Calculated properties

Within r2SCAN + T-matrix and Boltzmann transport, lithium in an interstitial position (Li_i) in monoclinic hafnium oxide (+1 charge state, 1 × 10²⁰ defects per cm³, excluding phonon scattering by free carriers) (remark: this method missed its lab check on dopants that give free carriers; the defect's scattering is probably a little low; the host's anharmonic force constants fit less well than usual) is found to have an avg. phonon-defect scattering rate (ΔIFC only, f = 1.5 THz) of 0.87 ns⁻¹, an avg. phonon-defect scattering rate (ΔIFC only, f = 2 THz) of 2.8 ns⁻¹, an avg. phonon-defect scattering rate (ΔIFC only, f = 3 THz) of 27 ns⁻¹, an avg. phonon-defect scattering rate (ΔIFC only, f = 4 THz) of 34 ns⁻¹, an avg. phonon-defect scattering rate (ΔIFC only, f = 6 THz) of 61 ns⁻¹ and an avg. phonon-defect scattering rate (ΔIFC only, f = 8 THz) of 66 ns⁻¹. Within r2SCAN + T-matrix and Boltzmann transport, Gd on C's site in C in Fd-3m (charge -1, no free-carrier scattering, 1e20 defects/cm³) (remark: this method missed its lab check on dopants that give free carriers) is found to have an avg. phonon-defect scattering rate (ΔIFC only, f = 4 THz) of 4.6 ns⁻¹, an avg. phonon-defect scattering rate (ΔIFC only, f = 6 THz) of 48 ns⁻¹, an avg. phonon-defect scattering rate (ΔIFC only, f = 8 THz) of 630 ns⁻¹, an avg. phonon-defect scattering rate (ΔIFC only, f = 12 THz) of 160 ns⁻¹, an avg. phonon-defect scattering rate (ΔIFC only, f = 16 THz) of 170 ns⁻¹ and an avg. phonon-defect scattering rate (ΔIFC only, f = 24 THz) of 140 ns⁻¹. Within PBEsol (partly with r2SCAN force constants) + T-matrix and Boltzmann transport, silicon incorporated on the nitrogen sublattice (Si_N) in wurtzite gallium nitride in P63mc (-1 charge state, 1 × 10²⁰ defects per cm³, excluding phonon scattering by free carriers) (remark: the same calculation in r2SCAN missed its lab check on dopants that give free carriers; the defect's scattering is probably a little low; the change in the bonds probably reaches beyond the atoms calculated) is found to have an avg. phonon-defect scattering rate (ΔIFC only, f = 1 THz) of 0.11 ns⁻¹, an avg. phonon-defect scattering rate (ΔIFC only, f = 1.5 THz) of 0.61 ns⁻¹, an avg. phonon-defect scattering rate (ΔIFC only, f = 2 THz) of 2.3 ns⁻¹, an avg. phonon-defect scattering rate (ΔIFC only, f = 3 THz) of 24 ns⁻¹, an avg. phonon-defect scattering rate (ΔIFC only, f = 4 THz) of 110 ns⁻¹ and an avg. phonon-defect scattering rate (ΔIFC only, f = 6 THz) of 70 ns⁻¹. Oxygen in an interstitial position (O_i) in zincblende indium phosphide (with 1 × 10²⁰ cm⁻³ of charge-neutral defects) was studied in r2SCAN + T-matrix and Boltzmann transport (remark: this method missed its lab check; rough, as an atom is too loosely held to be harmonic), where its avg. phonon-defect scattering rate (ΔIFC only, f = 0.5 THz) equals 0.042 ns⁻¹, its avg. phonon-defect scattering rate (ΔIFC only, f = 1 THz) equals 44 ns⁻¹, its avg. phonon-defect scattering rate (ΔIFC only, f = 1.5 THz) equals 24 ns⁻¹, its avg. phonon-defect scattering rate (ΔIFC only, f = 2 THz) equals 44 ns⁻¹ and its avg. phonon-defect scattering rate (ΔIFC only, f = 3 THz) equals 33 ns⁻¹. Molybdenum in an interstitial position (Mo_i) in silicon-I (with 1 × 10²⁰ cm⁻³ of charge-neutral defects) was studied in HSE06 (partly with r2SCAN force constants) + T-matrix and Boltzmann transport (remark: the same calculation in r2SCAN missed its lab check; from a small supercell, whose images affect the defect strongly), where its avg. phonon-defect scattering rate (ΔIFC only, f = 1 THz) equals 0.032 ns⁻¹, its avg. phonon-defect scattering rate (ΔIFC only, f = 1.5 THz) equals 0.19 ns⁻¹, its avg. phonon-defect scattering rate (ΔIFC only, f = 2 THz) equals 0.82 ns⁻¹, its avg. phonon-defect scattering rate (ΔIFC only, f = 3 THz) equals 18 ns⁻¹, its avg. phonon-defect scattering rate (ΔIFC only, f = 4 THz) equals 130 ns⁻¹ and its avg. phonon-defect scattering rate (ΔIFC only, f = 6 THz) equals 140 ns⁻¹. Fluorine in an interstitial position (F_i) in diamond-cubic germanium in Fd-3m (-1 charge state, 1 × 10²⁰ defects per cm³, excluding phonon scattering by free carriers) was studied in r2SCAN + T-matrix and Boltzmann transport (remark: this method missed its lab check on dopants that give free carriers), where its avg. phonon-defect scattering rate (ΔIFC only, f = 0.5 THz) equals 0.0051 ns⁻¹, its avg. phonon-defect scattering rate (ΔIFC only, f = 1 THz) equals 0.099 ns⁻¹, its avg. phonon-defect scattering rate (ΔIFC only, f = 1.5 THz) equals 1.2 ns⁻¹, its avg. phonon-defect scattering rate (ΔIFC only, f = 2 THz) equals 52 ns⁻¹, its avg. phonon-defect scattering rate (ΔIFC only, f = 3 THz) equals 24 ns⁻¹ and its avg. phonon-defect scattering rate (ΔIFC only, f = 4 THz) equals 6.3 ns⁻¹. Tellurium incorporated on the antimony sublattice (Te_Sb) in B3 aluminum antimonide (+1 charge state, 1 × 10²⁰ defects per cm³, excluding phonon scattering by free carriers) was studied in r2SCAN + T-matrix and Boltzmann transport (remark: this method missed its lab check on dopants that give free carriers; the defect's scattering is probably a little low), where its avg. phonon-defect scattering rate (ΔIFC only, f = 0.5 THz) equals 0.0019 ns⁻¹, its avg. phonon-defect scattering rate (ΔIFC only, f = 1 THz) equals 0.037 ns⁻¹, its avg. phonon-defect scattering rate (ΔIFC only, f = 1.5 THz) equals 0.63 ns⁻¹, its avg. phonon-defect scattering rate (ΔIFC only, f = 2 THz) equals 3.6 ns⁻¹ and its avg. phonon-defect scattering rate (ΔIFC only, f = 3 THz) equals 2.9 ns⁻¹. Within HSE06 (partly with r2SCAN force constants) + T-matrix and Boltzmann transport, tin incorporated on the magnesium sublattice (Sn_Mg) in rocksalt magnesium oxide (with 1 × 10²⁰ cm⁻³ of charge-neutral defects) (remark: the same calculation in r2SCAN missed its lab check) is found to have an avg. phonon-defect scattering rate (ΔIFC only, f = 2 THz) of 0.30 ns⁻¹, an avg. phonon-defect scattering rate (ΔIFC only, f = 3 THz) of 2.0 ns⁻¹, an avg. phonon-defect scattering rate (ΔIFC only, f = 4 THz) of 9.7 ns⁻¹, an avg. phonon-defect scattering rate (ΔIFC only, f = 6 THz) of 160 ns⁻¹, an avg. phonon-defect scattering rate (ΔIFC only, f = 8 THz) of 150 ns⁻¹ and an avg. phonon-defect scattering rate (ΔIFC only, f = 12 THz) of 170 ns⁻¹. Scandium incorporated on the gallium sublattice (Sc_Ga) in cubic gallium arsenide (with 1 × 10²⁰ cm⁻³ of charge-neutral defects) was studied in HSE06 (partly with r2SCAN force constants) + T-matrix and Boltzmann transport (remark: the same calculation in r2SCAN missed its lab check; from a small supercell, whose images affect the defect strongly), where its avg. phonon-defect scattering rate (ΔIFC only, f = 0.5 THz) equals 0.071 ns⁻¹, its avg. phonon-defect scattering rate (ΔIFC only, f = 1 THz) equals 1.5 ns⁻¹, its avg. phonon-defect scattering rate (ΔIFC only, f = 1.5 THz) equals 18 ns⁻¹, its avg. phonon-defect scattering rate (ΔIFC only, f = 2 THz) equals 110 ns⁻¹, its avg. phonon-defect scattering rate (ΔIFC only, f = 3 THz) equals 38 ns⁻¹ and its avg. phonon-defect scattering rate (ΔIFC only, f = 4 THz) equals 2.5 ns⁻¹. Lead incorporated on the aluminum sublattice (Pb_Al) in wurtzite aluminum nitride in P63mc (-1 charge state, 1 × 10²⁰ defects per cm³, excluding phonon scattering by free carriers) was studied in HSE06 (partly with r2SCAN force constants) + T-matrix and Boltzmann transport (remark: the same calculation in r2SCAN missed its lab check on dopants that give free carriers; the defect's scattering is probably a little low), where its avg. phonon-defect scattering rate (ΔIFC only, f = 2 THz) equals 1.7 ns⁻¹, its avg. phonon-defect scattering rate (ΔIFC only, f = 3 THz) equals 17 ns⁻¹, its avg. phonon-defect scattering rate (ΔIFC only, f = 4 THz) equals 190 ns⁻¹, its avg. phonon-defect scattering rate (ΔIFC only, f = 6 THz) equals 140 ns⁻¹, its avg. phonon-defect scattering rate (ΔIFC only, f = 8 THz) equals 120 ns⁻¹ and its avg. phonon-defect scattering rate (ΔIFC only, f = 12 THz) equals 89 ns⁻¹. Within PBEsol (partly with r2SCAN force constants) + T-matrix and Boltzmann transport, hydrogen in an interstitial position (H_i) in cubic aluminum arsenide (+1 charge state, 1 × 10²⁰ defects per cm³, excluding phonon scattering by free carriers) (remark: the same calculation in r2SCAN missed its lab check on dopants that give free carriers; the defect's scattering is probably a little low; rough, as an atom is too loosely held to be harmonic) is found to have an avg. phonon-defect scattering rate (ΔIFC only, f = 0.5 THz) of 28 ns⁻¹, an avg. phonon-defect scattering rate (ΔIFC only, f = 1 THz) of 110 ns⁻¹, an avg. phonon-defect scattering rate (ΔIFC only, f = 1.5 THz) of 61 ns⁻¹, an avg. phonon-defect scattering rate (ΔIFC only, f = 2 THz) of 41 ns⁻¹, an avg. phonon-defect scattering rate (ΔIFC only, f = 3 THz) of 45 ns⁻¹ and an avg. phonon-defect scattering rate (ΔIFC only, f = 4 THz) of 35 ns⁻¹. Zirconium incorporated on the tin sublattice (Zr_Sn) in cassiterite (tin dioxide) (with 1 × 10²⁰ cm⁻³ of charge-neutral defects) was studied in PBEsol (partly with r2SCAN force constants) + T-matrix and Boltzmann transport (remark: the same calculation in r2SCAN missed its lab check), where its avg. phonon-defect scattering rate (ΔIFC only, f = 1.5 THz) equals 0.35 ns⁻¹, its avg. phonon-defect scattering rate (ΔIFC only, f = 2 THz) equals 13 ns⁻¹, its avg. phonon-defect scattering rate (ΔIFC only, f = 3 THz) equals 27 ns⁻¹, its avg. phonon-defect scattering rate (ΔIFC only, f = 4 THz) equals 16 ns⁻¹, its avg. phonon-defect scattering rate (ΔIFC only, f = 6 THz) equals 11 ns⁻¹ and its avg. phonon-defect scattering rate (ΔIFC only, f = 8 THz) equals 20 ns⁻¹. Within r2SCAN + T-matrix and Boltzmann transport, aluminum incorporated on the zinc sublattice (Al_Zn) in wurtzite zinc oxide (+1 charge state, 1 × 10²⁰ defects per cm³, excluding phonon scattering by free carriers) (remark: this method missed its lab check on dopants that give free carriers; the defect's scattering is probably a little low) is found to have an avg. phonon-defect scattering rate (ΔIFC only, f = 1.5 THz) of 1.0 ns⁻¹, an avg. phonon-defect scattering rate (ΔIFC only, f = 2 THz) of 2.7 ns⁻¹, an avg. phonon-defect scattering rate (ΔIFC only, f = 3 THz) of 17 ns⁻¹ and an avg. phonon-defect scattering rate (ΔIFC only, f = 4 THz) of 30 ns⁻¹. Germanium incorporated on the aluminum sublattice (Ge_Al) in corundum (alumina) (-1 charge state, 1 × 10²⁰ defects per cm³, excluding phonon scattering by free carriers) was studied in r2SCAN + T-matrix and Boltzmann transport (remark: this method missed its lab check on dopants that give free carriers; the defect's scattering is probably a little low), where its avg. phonon-defect scattering rate (ΔIFC only, f = 2 THz) equals 0.60 ns⁻¹, its avg. phonon-defect scattering rate (ΔIFC only, f = 3 THz) equals 3.2 ns⁻¹, its avg. phonon-defect scattering rate (ΔIFC only, f = 4 THz) equals 12 ns⁻¹, its avg. phonon-defect scattering rate (ΔIFC only, f = 6 THz) equals 140 ns⁻¹, its avg. phonon-defect scattering rate (ΔIFC only, f = 8 THz) equals 160 ns⁻¹ and its avg. phonon-defect scattering rate (ΔIFC only, f = 12 THz) equals 180 ns⁻¹. Phosphorus incorporated on the silicon sublattice (P_Si) in beta-silicon nitride in P63/m (defect charge -1, off-center P resembling an interstitial next to a vacancy, scattering by free carriers excluded, 1e20 defects per cm³) was studied in HSE06 (partly with r2SCAN force constants) + T-matrix and Boltzmann transport (remark: the same calculation in r2SCAN missed its lab check on dopants that give free carriers; the defect's scattering is probably a little low; this method makes the pure crystal's conductivity far too high), where its avg. phonon-defect scattering rate (ΔIFC only, f = 2 THz) equals 0.56 ns⁻¹, its avg. phonon-defect scattering rate (ΔIFC only, f = 3 THz) equals 6.9 ns⁻¹, its avg. phonon-defect scattering rate (ΔIFC only, f = 4 THz) equals 9.6 ns⁻¹, its avg. phonon-defect scattering rate (ΔIFC only, f = 6 THz) equals 110 ns⁻¹, its avg. phonon-defect scattering rate (ΔIFC only, f = 8 THz) equals 140 ns⁻¹ and its avg. phonon-defect scattering rate (ΔIFC only, f = 12 THz) equals 130 ns⁻¹. Tin incorporated on the germanium sublattice (Sn_Ge) in zincblende GeSi in F-43m (ordered structure, neutral charge state, defect concentration 1×10²⁰ cm⁻³) was studied in PBEsol (partly with r2SCAN force constants) + T-matrix and Boltzmann transport (remark: the same calculation in r2SCAN missed its lab check; the real, disordered material conducts heat much less well), where its avg. phonon-defect scattering rate (ΔIFC only, f = 0.5 THz) equals 0.00088 ns⁻¹, its avg. phonon-defect scattering rate (ΔIFC only, f = 1 THz) equals 0.014 ns⁻¹, its avg. phonon-defect scattering rate (ΔIFC only, f = 1.5 THz) equals 0.097 ns⁻¹, its avg. phonon-defect scattering rate (ΔIFC only, f = 2 THz) equals 1.0 ns⁻¹, its avg. phonon-defect scattering rate (ΔIFC only, f = 3 THz) equals 17 ns⁻¹ and its avg. phonon-defect scattering rate (ΔIFC only, f = 4 THz) equals 11 ns⁻¹.